Computed values

Task: estimate the r2SCAN+rVV10 result for RuSi2O7 [No. 2].
Answer: formation enthalpy -2.16 eV atom⁻¹

Task: estimate the G0W0@HSE06 result for Na2CdZnBr4 [I-42m].
Answer: min. E_g^dir (G0W0, HSE06 start) 4.60 eV and minimum direct gap minus fundamental gap (G0W0 on HSE06) 0.36 eV

Task: estimate the DFT (r2SCAN) result for ZnPt3O4 [No. 65].
Answer: calculated energy gap 0.00 eV

Task: estimate the r2SCAN+rVV10 result for MgCr2ZrTe5 [No. 12] (remark: the magnetic order is undecided).
Answer: magnetic moment per atom 0.58 μB/atom

Q: What does DFT (r2SCAN) give for Y7B [No. 166] (remark: the magnetic order is undecided)?
A: The largest atom-resolved magnetic moment is 0.42 μ_B, the μ_0M_s is 0.20 T, the absolute value of the spin polarization at E_F is 4 % and the energy gain of the FM state over the most stable alternative spin configuration is 0.0 meV per magnetic atom.

Task: estimate the hybrid DFT (HSE06) result for ordered ReBr0.5Cl3.5 [No. 14].
Answer: calculated minimum direct band gap 2.45 eV

Task: estimate the hybrid DFT (HSE06) result for NaLaTc2O6 [No. 26].
Answer: calculated minimum direct band gap 2.66 eV, mass density 6.31 g/cm³ and energy relative to competing phases -24 meV atom⁻¹

Task: estimate the DFT (r2SCAN) result for a (210)-oriented Mo3Mn surface [No. 225].
Answer: work function 4.09 eV

Task: estimate the hybrid DFT (HSE06) result for NiSO3·5H2O [No. 1].
Answer: calculated energy gap 5.41 eV

Q: What does r2SCAN+U give for K9Co7O16 [No. 3]?
A: The formation enthalpy is -1.37 eV atom⁻¹.

Q: What does DFT (r2SCAN) give for a (011)-oriented PtIn3 surface [No. 71]?
A: The work function is 3.91 eV.

Task: estimate the DFT (r2SCAN) result for Mn2Co4Ga [R-3m].
Answer: average volume per atom 11.8 A^3/atom

Q: What does r2SCAN+U give for Fe2GaCrO6 [No. 8]?
A: The formation enthalpy is -1.96 eV atom⁻¹.

Task: estimate the DFT (r2SCAN) result for YMo5 [No. 14].
Answer: average volume per atom 18.1 A^3/atom

Task: estimate the HSEsol result for KMgSb [No. 129].
Answer: formation enthalpy -0.70 eV atom⁻¹

Q: What does r2SCAN+rVV10 give for MgTe [No. 36]?
A: The calculated energy gap is 1.76 eV.
In the lab, MgTe (phase not stated) shows a band gap of 3.6 eV.